First-principles data

crystal  case  method  remark  shortest bond length Mo-Mo [Å]  longest bond length Mo-Mo [Å]  bond length Mo-O (to the adsorbate) [Å]
bare Mo(110)  surface Mo atom (bonded to 10 Mo, and to O of the adsorbate; 0.1 Å above the adsorbate-free surface's top heavy atom) beside intact adsorbed MeOH, coverage 0.89 per nm²  r²SCAN+rVV10  at best metastable, as a reacted form is lower  2.73  3.17  2.25